Calculated properties

formula & symmetry & case & method & calculated VBM–CBM gap [eV] \\
\hline
NpSi$_3$ & P4/mmm & biaxial ε$_∥$ = +2.4%, (001) plane & PBEsol+D3(BJ) & 0.0 \\
CAl$_4$Br$_6$O & R3m & in the unit cell of CAl$_4$Cl$_6$O & HSE06+D3(BJ) & 2.8 \\
Ti$_3$Se & Cmcm & - & r2SCAN & 0.0 \\
TiGe$_3$ & Cmcm & in the unit cell of ScGe$_3$ & HSE06 & 0.0 \\
K2Sb2SSe3 & P1 & at 6 GPa & HSE06 & 1.2 \\
La$_2$LuAg & I4/mmm & - & PBEsol & 0.0 \\
Ag$_3$P$_{11}$ & Cm & -4.5% (001) biaxial strain, out-of-plane dimension fixed & HSE06 & 1.3 \\
CaMgV$_4$O$_{10}$ & Amm2 & - & r2SCAN+rVV10 & 1.2 \\
NiCo$_4$Pd & P3m1 & in the unit cell of PtCo$_4$Pd & LDA & 0.0 \\
V$_5$Ru$_3$ & P4/mmm & biaxial ε$_∥$ = +2.25%, (001) plane & PBEsol & 0.0 \\
SnBi$_2$HfO$_6$ & R3 & - & r2SCANh & 2.5 \\
CH$_4$N$_2$O & Pnma & - & PBEsol+D3(BJ) & 5.2 \\